{"compound": "tetragonal strontium titanate", "system": "Tc incorporated on the Ti sublattice, charge -1, spin 1, about C2h symmetry, nucleus: Tc with 6 O at 1.98 to 2.02 Å, part of the defect and with the most spin", "method": "PBEsol on HSE06 geometries", "remark": "transition-metal guests' couplings missed their lab check; some of the distortion may be the host's own; the orbital term is left out, and may be large", "isotropic ⁹⁹Tc hyperfine coupling a [MHz]": -222, "axial ⁹⁹Tc hyperfine coupling b (A∥ = a + 2b) [MHz]": 39.1}